DFT results

L12 ScAl3
functional: r²SCAN
electronic density of states near the Fermi level (within about 0.2 eV): 0.288 states/eV per atom
average Fermi velocity: 8.163 10⁵ m/s

ordered Zr0.5Ti0.5Si (Pmn21)
functional: GGA-PBE
electronic density of states near the Fermi level (within about 0.2 eV): 0.308 states/eV per atom

fluorite-type NiSi2, shear strain of +3.6% between the [001] and [110] directions
functional: GGA-PBEsol
electronic density of states near the Fermi level (within about 0.2 eV): 0.301 states/eV per atom
average Fermi velocity: 6.395 10⁵ m/s
strain energy Es: 3.931 meV/atom
shear component of the stress tensor: 2.801 GPa

WNbS4 (P-6m2)
functional: LDA
electronic density of states near the Fermi level (within about 0.2 eV): 0.425 states/eV per atom

TlInSSe (P4/mmm)
functional: revTPSS
electronic density of states near the Fermi level (within about 0.2 eV): 0.490 states/eV per atom
average Fermi velocity: 7.300 10⁵ m/s

TaPtS4, sheet, +4.5% biaxial strain in its plane
functional: r²SCAN
electronic density of states near the Fermi level (within about 0.2 eV): 0.496 states/eV per atom
strain energy Es: 40.05 meV/atom
avg. in-plane σ2D (tension > 0): 3.600 N/m

Co2GeSi2 (I4/mmm)
functional: GGA-PBEsol
electronic density of states near the Fermi level (within about 0.2 eV): 0.698 states/eV per atom

AgAl (Pm), +1.5% (001) biaxial strain
functional: LDA
electronic density of states near the Fermi level (within about 0.2 eV): 0.287 states/eV per atom

hexagonal antiperovskite NaBa3N
functional: MS2
remark: doubtful
electronic density of states near the Fermi level (within about 0.2 eV): 0.723 states/eV per atom

CoCuSn2 (P-6m2), uniaxial strain ε = -3% along [11-20]
functional: GGA-PBE
electronic density of states near the Fermi level (within about 0.2 eV): 0.765 states/eV per atom
strain energy Es: 3.329 meV/atom
applied uniaxial stress (σ > 0 for tension): -1.812 GPa

PdNb2Te6, sheet
functional: LDA
electronic density of states near the Fermi level (within about 0.2 eV): 0.305 states/eV per atom

L12-ordered Fe3Au
functional: r²SCAN
electronic density of states near the Fermi level (within about 0.2 eV): 0.963 states/eV per atom
average Fermi velocity: 3.096 10⁵ m/s
spin polarization near EF: -69.37 %
polycrystalline shear modulus in the Voigt-Reuss-Hill approximation: 4.70 GPa
Young's modulus (Voigt–Reuss–Hill average): 13.96 GPa
c11: 172.3 GPa

Cd3CTe (Pmmm), at 2 GPa
functional: PBEsol+SOC
electronic density of states near the Fermi level (within about 0.2 eV): 0.235 states/eV per atom

Co3Cu2 (P-3m1), uniaxial strain ε = +3.6% along [0001]
functional: r²SCAN
electronic density of states near the Fermi level (within about 0.2 eV): 0.536 states/eV per atom
spin polarization near EF: -49.28 %
largest atomic spin magnetic moment: 1.814 μ_B

TiSi (Cmmm), -1.6% (010) biaxial strain
functional: GGA-PBEsol
electronic density of states near the Fermi level (within about 0.2 eV): 0.571 states/eV per atom
strain energy Es: 5.208 meV/atom
avg. in-plane stress (+ = tension): -3.566 GPa

Co4HfZrNi4 (Cmmm), on the lattice of Co4HfZrSi4
functional: GGA-PBEsol
electronic density of states near the Fermi level (within about 0.2 eV): 1.076 states/eV per atom
spin polarization near EF: -55.94 %
largest atomic spin magnetic moment: 1.334 μ_B

L12 Ni3Fe, uniaxial strain ε = -0.5% along [001]
functional: LDA
remark: doubtful
electronic density of states near the Fermi level (within about 0.2 eV): 0.826 states/eV per atom

PtNi3GeSi3 (Pm), uniaxial strain ε = -3% along [001]
functional: r²SCAN
electronic density of states near the Fermi level (within about 0.2 eV): 0.267 states/eV per atom
strain energy Es: 6.089 meV/atom
applied uniaxial stress (σ > 0 for tension): -4.928 GPa

TiVS4 (P-3m1)
functional: PBE+D3(BJ)
electronic density of states near the Fermi level (within about 0.2 eV): 0.399 states/eV per atom
spin polarization near EF: 6.70 %
largest atomic spin magnetic moment: 0.673 μ_B

CeB3C3 (R3m)
functional: LDA
remark: doubtful
electronic density of states near the Fermi level (within about 0.2 eV): 0.510 states/eV per atom

LiAu2 (P-3m1), +3.6% (0001) biaxial strain
functional: GGA-PBEsol
electronic density of states near the Fermi level (within about 0.2 eV): 0.253 states/eV per atom
average Fermi velocity: 11.57 10⁵ m/s
avg. in-plane stress (+ = tension): 7.848 GPa

Fe2Ni (P-3m1), +2% (0001) biaxial strain
functional: LDA
electronic density of states near the Fermi level (within about 0.2 eV): 1.098 states/eV per atom
average Fermi velocity: 2.726 10⁵ m/s
spin polarization near EF: -67.98 %
largest atomic spin magnetic moment: 2.565 μ_B

WZrS2Te2 (P-6m2), constrained to the WReS2Te2 lattice
functional: PBE+D3(BJ)
electronic density of states near the Fermi level (within about 0.2 eV): 0.684 states/eV per atom

TiSnNbSe6 (Cm)
functional: GGA-PBE
electronic density of states near the Fermi level (within about 0.2 eV): 0.340 states/eV per atom

CuO (P42/mmc)
functional: r²SCAN
electronic density of states near the Fermi level (within about 0.2 eV): 0.551 states/eV per atom
average Fermi velocity: 2.973 10⁵ m/s

Sn2SSe3, sheet, on the lattice of W2SSe3
functional: r²SCAN
remark: doubtful: a control may not isolate what it is meant to, or may not be quite as described
electronic density of states near the Fermi level (within about 0.2 eV): 0.444 states/eV per atom

ordered W0.5Mo0.5N (Pmm2)
functional: rSCAN
electronic density of states near the Fermi level (within about 0.2 eV): 0.506 states/eV per atom

CoPt2NiAl4 (Pm), on the lattice of CoPt2NiSi4
functional: LDA
electronic density of states near the Fermi level (within about 0.2 eV): 0.491 states/eV per atom

HfZrC2 (P4/mmm)
functional: GGA-PBEsol
electronic density of states near the Fermi level (within about 0.2 eV): 0.144 states/eV per atom

Sr2Fe2O5 (P4/mmm)
functional: GGA-PBE
electronic density of states near the Fermi level (within about 0.2 eV): 0.315 states/eV per atom
spin polarization near EF: -74.74 %
largest atomic spin magnetic moment: 3.107 μ_B
lab value: Sr2Fe2O5 (Pnma): ordered moment 4.5 μB (for Fe, 77 K)

Fe2CoPt3Ni2 (Pmm2)
functional: LDA
electronic density of states near the Fermi level (within about 0.2 eV): 0.798 states/eV per atom
spin polarization near EF: -45.85 %
largest atomic spin magnetic moment: 2.971 μ_B

Hf2NbO6 (P-3m1)
functional: GGA-PBE
electronic density of states near the Fermi level (within about 0.2 eV): 0.699 states/eV per atom